DFT results

When the (100) face of Ti2ZnSn (I4/mmm) (8.0 Å film) is calculated with r2SCAN meta-GGA, the mean NN distance is 2.805 angstrom, the film thickness measured between the outermost atomic centers is 6.451 angstrom and the separation of the closest pair of atoms is 2.777 angstrom. When a sheet of Mo2STe3 (C2/m) (2 layers) is calculated with r2SCAN+rVV10, the mean NN distance is 2.562 angstrom, the thickness t measured between outermost atomic centres is 10.60 angstrom and the average interlayer spacing is 6.940 angstrom. When the (100) face of LaY4As5 (C2/m) (11.9 Å film) is calculated with r2SCAN meta-GGA, the mean NN distance is 2.790 angstrom, the film thickness measured between the outermost atomic centers is 10.75 angstrom and the separation of the closest pair of atoms is 2.676 angstrom. We ran DFT (PBEsol) on a film, in (11-20) orientation, of CoCu2Al (about 8 Å thick, with In for the outermost Al) and found that its mean NN distance is 2.410 angstrom, its thickness t measured between outermost atomic centres is 7.806 angstrom and its distance from a substituted site to the nearest host atom in the film is 2.631 angstrom. When the (010) surface of MgRh3In2 (Cmmm) (6.7 Å film) is calculated with r2SCAN meta-GGA, the mean NN distance is 2.695 angstrom, the film thickness measured between the outermost atomic centers is 4.839 angstrom and the separation of the closest pair of atoms is 2.639 angstrom. We ran DFT (PBEsol) on the (100) face of InAu7Ge2 (I4/mmm) (6.5 Å film) and found that its mean NN distance is 2.660 angstrom, its film thickness measured between the outermost atomic centers is 4.874 angstrom and its separation of the closest pair of atoms is 2.589 angstrom. We ran r2SCAN meta-GGA on the (001) face of ScGe (Pnma) (10.8 Å film) and found that its mean NN distance is 2.655 angstrom, its film thickness measured between the outermost atomic centers is 9.790 angstrom and its separation of the closest pair of atoms is 2.555 angstrom. We ran r2SCAN meta-GGA on the (010) face of Ti3Sn (Cmcm) (10.4 Å film) and found that its mean NN distance is 2.799 angstrom, its film thickness measured between the outermost atomic centers is 8.863 angstrom and its separation of the closest pair of atoms is 2.721 angstrom. When a (001) film of ZrPdIn2 (about 10 Å thick (on the ordered crystal's own axes), with Al for the outermost In) is calculated with DFT (PBEsol), the mean NN distance is 2.680 angstrom, the thickness t measured between outermost atomic centres is 9.203 angstrom and the distance from a substituted site to the nearest host atom in the film is 2.605 angstrom. When the (110) surface of MgSc3Pd2 (P4/mmm) (4.7 Å film) is calculated with r2SCAN meta-GGA, the mean NN distance is 2.681 angstrom, the film thickness measured between the outermost atomic centers is 2.331 angstrom and the separation of the closest pair of atoms is 2.585 angstrom. We ran r2SCAN meta-GGA on the (10-10) face of Ti5In (P-62m) (8.7 Å film) and found that its mean NN distance is 2.769 angstrom, its film thickness measured between the outermost atomic centers is 7.034 angstrom and its separation of the closest pair of atoms is 2.726 angstrom. We ran r2SCAN meta-GGA on the (11-20) face of VHfNbC3 (P3m1) (6.2 Å film) and found that its mean NN distance is 2.032 angstrom, its film thickness measured between the outermost atomic centers is 4.806 angstrom and its separation of the closest pair of atoms is 1.903 angstrom. When a two-dimensional (2D) nanosheet of ZnTe (R-3m) (1 layer) is calculated with HSE06+D3, the mean NN distance is 2.650 angstrom, the thickness t measured between outermost atomic centres is 3.734 angstrom and the lattice parameter a is 4.298 angstrom. We ran r2SCAN meta-GGA on the (101) face of La5Cu4Zn (P4/mmm) (3.5 Å film) and found that its mean NN distance is 2.729 angstrom, its film thickness measured between the outermost atomic centers is 4.010 angstrom and its separation of the closest pair of atoms is 2.424 angstrom. When the (100) face of RbCuFCl2 (I4/mcm) (10.9 Å film) is calculated with r2SCAN meta-GGA, the mean NN distance is 2.320 angstrom, the film thickness measured between the outermost atomic centers is 10.43 angstrom and the separation of the closest pair of atoms is 1.950 angstrom. When the (110) face of Hf2InB2 (Cmmm) (9.1 Å film) is calculated with r2SCAN meta-GGA, the mean NN distance is 2.265 angstrom, the film thickness measured between the outermost atomic centers is 8.164 angstrom and the separation of the closest pair of atoms is 1.697 angstrom. We ran r2SCAN meta-GGA on the (100) face of GeSiC (I-4m2) (5.0 Å film) and found that its mean NN distance is 1.975 angstrom, its film thickness measured between the outermost atomic centers is 4.621 angstrom and its separation of the closest pair of atoms is 1.848 angstrom. When the (110) face of Sc2PdCuAl4 (Amm2) (8.8 Å film) is calculated with r2SCAN meta-GGA, the mean NN distance is 2.543 angstrom, the film thickness measured between the outermost atomic centers is 8.358 angstrom and the separation of the closest pair of atoms is 2.399 angstrom. We ran r2SCAN meta-GGA on the (10-10) face of ScRu3Sn2 (P-3m1) (11.7 Å film) and found that its mean NN distance is 2.670 angstrom, its film thickness measured between the outermost atomic centers is 10.46 angstrom and its separation of the closest pair of atoms is 2.538 angstrom. We ran r2SCAN meta-GGA on the (100) face of In2Se5 (I4/m) (7.3 Å film) and found that its mean NN distance is 2.500 angstrom, its film thickness measured between the outermost atomic centers is 6.969 angstrom and its separation of the closest pair of atoms is 2.369 angstrom. We ran DFT (PBEsol) on a film, in (010) orientation, of Pd6Cu5Ge (about 13 Å thick (on the ordered crystal's own axes), with Ag for the outermost Cu) and found that its mean NN distance is 2.545 angstrom, its thickness t measured between outermost atomic centres is 11.84 angstrom and its distance from a substituted site to the nearest host atom in the film is 2.673 angstrom. We ran r2SCAN meta-GGA on the (100) face of Y5SiSe4 (I4/m) (13.6 Å film) and found that its mean NN distance is 2.800 angstrom, its film thickness measured between the outermost atomic centers is 13.12 angstrom and its separation of the closest pair of atoms is 2.724 angstrom. We ran r2SCAN meta-GGA on the (110) face of Ca3Co4Ga2 (C2/m) (7.6 Å film) and found that its mean NN distance is 2.523 angstrom, its film thickness measured between the outermost atomic centers is 6.868 angstrom and its separation of the closest pair of atoms is 2.321 angstrom. We ran DFT (PBEsol) on a film, in (001) orientation, of Sc2GaSn3 (about 8 Å thick (on the ordered crystal's own axes), with Ge for the outermost Sn) and found that its mean NN distance is 2.923 angstrom, its thickness t measured between outermost atomic centres is 5.052 angstrom and its distance from a substituted site to the nearest host atom in the film is 2.925 angstrom.